Calculated properties

formula  space group  case  functional  remark  result
rocksaline MgMoN2  -  (11-20)-plane biaxial strain: +2.4%, cell clamped out of plane  r2SCAN  -  mean nearest-neighbour (NN) spacing 2.148 Å; distance from nitrogen to the closest atom in its first coordination shell 2.135 Å; longest N bond length in the first coordination shell 2.213 Å
CaO3  Aea2  biaxially strained by +1.5% in the (001) plane  SevenNet-0 (machine-learned potential)  -  strain energy per atom 1.663 meV atom⁻¹; mean in-plane stress σ∥ (positive = tensile) 1.360 GPa
Cs2Pd2PtSe4  Fmmm  (010)-plane biaxial strain: +1.5%, cell clamped out of plane  r2SCAN  -  softest optical mode frequency at q = 0 (negative if unstable) 41.12 1/cm; average high-frequency dielectric constant 6.297; orientationally averaged refractive index in the long-wavelength limit 2.509
Sr2ZnO2Br2  C2/m  -  PBEsol  -  static dielectric constant κ 11.7
SnGe7C2  I-4m2  biaxially strained by +2% in the (100) plane  r2SCAN  -  mean atomic volume 19.6 A^3/atom
Hf2TaIr  P4/mmm  in the unit cell of Hf2TaNi  r2SCAN  -  mean nearest-neighbour (NN) spacing 2.838 Å; Ir-site bond length averaged over the 8 nearest neighbours 2.794 Å
BaSrAg2P2  P-3m1  (0001)-plane biaxial strain: -3.6%, cell clamped out of plane  PBEsol+SOC  -  softest optical mode frequency at q = 0 (negative if unstable) 86.52 1/cm
V2GaC  R3m  -  PBEsol  without LO-TO splitting  maximum zone-center phonon frequency (no LO-TO splitting) 723 1/cm
LaPd2Ga  P63/mmc  in the unit cell of ScPd2Ga  r2SCAN  -  mean density of states in a window of roughly ±0.2 eV centred on EF 0.423 states/eV per atom
Rb2ICl  Amm2  -  r2SCAN+rVV10  -  mh* (harmonic average over directions) 1.786 m_e; energy relative to the composition-weighted average of RbI and RbCl in their P63/mmc forms 23.08 meV atom⁻¹
WTiN  C2/m  -  SevenNet-0 (machine-learned potential)  -  mean atomic volume 12.2 A^3/atom
K2NaBi  P63/mmc  -  r2SCAN-L  -  E_form -0.49 eV atom⁻¹